H* on Ir(211) precovered with 1.6 hfac/nm², 1.82 nm² cell, hfac: hexafluoroacetylacetonate by rev-vdW-DF2 => shortest bond from adsorbate H to surface Ir 1.80 Å